{"compound": "Ta3CoAl2C", "space_group": "Fd-3m", "method": "DFT (r2SCAN)", "modulus of rigidity (G) [GPa]": 168, "elastic modulus [GPa]": 406}
{"compound": "Ca₃Cu₁₁", "space_group": "#71", "method": "r2SCAN+rVV10", "modulus of rigidity (G) [GPa]": 32, "elastic modulus [GPa]": 81}
{"compound": "MgV₂O₅", "space_group": "#63", "method": "r2SCAN+U+rVV10", "modulus of rigidity (G) [GPa]": 40, "elastic modulus [GPa]": 108}
{"compound": "chromium monoarsenide", "space_group": "#194", "method": "DFT (r2SCAN)", "modulus of rigidity (G) [GPa]": 67, "elastic modulus [GPa]": 166}
{"compound": "Cu₆Al₅", "space_group": "#35", "method": "DFT (r2SCAN)", "modulus of rigidity (G) [GPa]": 72, "elastic modulus [GPa]": 183}
{"compound": "Hg₈Cd₁₅PtSe₁₆S₈", "space_group": "#1", "method": "r2SCAN+rVV10", "modulus of rigidity (G) [GPa]": 14, "elastic modulus [GPa]": 38}
{"compound": "RuTaO₄", "space_group": "#109", "method": "DFT (r2SCAN)", "modulus of rigidity (G) [GPa]": 100, "elastic modulus [GPa]": 264}
{"compound": "Cu2SiSeS2", "space_group": "Cmc21", "method": "DFT (r2SCAN)", "modulus of rigidity (G) [GPa]": 37, "elastic modulus [GPa]": 96}